{"formula": "hydroxylated monoclinic HfO2(-111), with 2.3 terminal OH and 2.3 bridging OH per nm²", "case": "surface O atom (bonded to Hf, and to Hf of the adsorbate; accepting an H bond from O; level with the adsorbate-free surface's top heavy atom) beside the adsorbed product of the step O-Hf(NEtMe)3* + H2O → O-Hf(NEtMe)2(OH)* + HNEtMe (earlier: Hf(NEtMe)4 binds at O-H and loses NEtMe as HNEtMe), coverage 0.76 per nm²", "xc": "r²SCAN on r²SCAN+rVV10 geometries", "remark": "the product may have lower forms", "ground-state QTAIM charge of O [e]": -1.24, "Bader charge on core-ionised O, counting the hole's positive charge [e]": -0.74}
{"formula": "gas-phase DEA reaction ScCl2I + e⁻ → ScCl2 + I⁻", "xc": "ωB97M-V//ωB97X-D3(BJ)", "remark": "not checked against measurements; unsure, as CCSD(T) disagrees", "thermodynamic threshold energy at 0 K [eV]": 0.59}
{"formula": "the gas-phase reaction GeH3(NiPr2) → GeH3(NHiPr) + propene", "xc": "ωB97M(2)//PBE0-D3(BJ)", "remark": "not checked against measurements", "ΔH‡ (298 K), one step [kJ mol⁻¹]": 266.6}
{"formula": "one Ru atom adsorbed on the bare (0001) surface of α-Al2O3", "xc": "rev-vdW-DF2", "remark": "the same calculation in r2SCAN+rVV10 missed its lab check on metal adatoms; functionals disagree on its spin", "adatom binding energy relative to the free atom (negative = bound) [eV]": -2.040}
{"formula": "GaAl7N8", "sg": "Cm", "case": "Ru on Ga's site, an ordered alloy", "xc": "r²SCAN with HSE06 band edges", "remark": "less sure for a partly filled d or f shell; a charge may not be stable; an unsure finite-size correction; the host's gap may be too narrow", "(3+/2+) thermodynamic transition level above the valence band edge [eV]": 0.22, "(3+/2+) thermodynamic transition level below the conduction band edge [eV]": 5.01}
{"formula": "an isolated pair of neutral Nb and Os atoms", "case": "lowest electronic state found, spin-unrestricted", "xc": "scalar-relativistic r²SCAN", "net number of unpaired electrons at 0.9 Å": 1, "net number of unpaired electrons at 1 Å": 1, "net number of unpaired electrons at 1.1 Å": 1, "net number of unpaired electrons at 1.2 Å": 1, "net number of unpaired electrons at 1.3 Å": 1, "net number of unpaired electrons at 1.4 Å": 1}
{"formula": "tetragonal (P42/nmc) ZrO2 with Si on 6.25% of the cation sites, with the dopants filling adjacent cation planes in turn, normal to the polar phase's b axis", "case": "stress-free, Zr30Si2O64 cell", "xc": "r²SCAN+rVV10", "remark": "not checked against measurements", "shortest cell edge in the pseudocubic setting [Å]": 5.069, "intermediate pseudocubic lattice parameter [Å]": 5.069, "length of the longest pseudocubic cell edge [Å]": 5.155}
{"formula": "α-quartz SiO2", "sg": "P3221", "case": "Ga on Si's site next to N on O's site, charge 0, spin 1, about C1 symmetry", "xc": "r²SCAN on HSE06 geometries", "remark": "such values missed their lab check; not corrected for spin contamination; values under 150 MHz may be the supercell's", "DSS [MHz]": 50988, "spin-spin ZFS parameter abs(ESS) [MHz]": 119}
{"formula": "NbAu2", "sg": "P6/mmm", "case": "r2SCAN-optimized geometry", "xc": "DFT-r2SCAN", "remark": "the lattice has imaginary phonons at 295 K in one or more functionals", "a-axis ρ₀λ figure of merit in the constant-mean-free-path approximation [×10⁻¹⁶ Ω m²]": 30.4, "ρ₀λ product along c (constant mean free path approximation) [×10⁻¹⁶ Ω m²]": 9.37, "resistivity × mean free path (constant MFP, based on direction-averaged conductivity) [×10⁻¹⁶ Ω m²]": 17.4}
{"formula": "amorphous In-Ga-Zn oxide (In:Ga:Zn = 3:2:1)", "case": "Ga atom (neighbours O at 1.83, 1.83, 1.86 and 1.93 Å; nearest metal In at 2.95 Å; 4.88 Å from the defect) at an O vacancy (charge +1; the missing O was bonded to 1 In, 1 Ga and 1 Zn; nearest metals In at 2.2 Å, Ga at 2.5 Å, Zn at 2.6 Å, Zn at 2.7 Å and In at 3.4 Å)", "xc": "LAK on r²SCAN geometries", "remark": "not checked against measurements; a learned potential made the glass; it may ionize in a larger cell; the isotropic part lacks core polarization; this form is never the stable one in HSE06", "Fermi contact term of the ⁶⁹Ga nucleus [MHz]": 145, "⁶⁹Ga hyperfine tensor principal component with the smallest absolute value [MHz]": 142, "⁶⁹Ga hyperfine coupling Ayy (intermediate-magnitude principal value) [MHz]": 143, "principal value of A(⁶⁹Ga) with the largest magnitude [MHz]": 151}
{"formula": "an isolated pair of neutral Ag and In atoms", "case": "lowest electronic state found, spin-unrestricted", "xc": "scalar-relativistic Hartree-Fock", "remark": "unlike r2SCAN's", "net number of unpaired electrons at 0.45 Å": 2, "net number of unpaired electrons at 0.6 Å": 2, "net number of unpaired electrons at 1.6 Å": 2, "net number of unpaired electrons at 1.8 Å": 2, "net number of unpaired electrons at 2 Å": 2}
{"formula": "gas-phase fragmentation of SiCl2(OH)⁺ to Cl⁺ and neutral SiCl(OH)", "xc": "ωB97M-V//ωB97X-D3(BJ)", "remark": "not checked against measurements", "E_diss at 0 K [eV]": 8.16}